{"formula": "Ba₂Cu₂Te₂S", "sg": "No. 12", "xc": "r²SCAN+rVV10", "elastic constant (C11) [GPa]": 95.3, "elastic constant (C12) [GPa]": 14.7, "elastic constant (C13) [GPa]": 29.2, "elastic constant (C22) [GPa]": 94.4, "elastic constant (C23) [GPa]": 39.9, "elastic constant (C33) [GPa]": 63.7}
{"formula": "WRh₂Pd", "sg": "No. 59", "xc": "r2SCAN", "elastic constant (C11) [GPa]": 510, "elastic constant (C12) [GPa]": 190, "elastic constant (C13) [GPa]": 202, "elastic constant (C22) [GPa]": 442, "elastic constant (C23) [GPa]": 209, "elastic constant (C33) [GPa]": 445}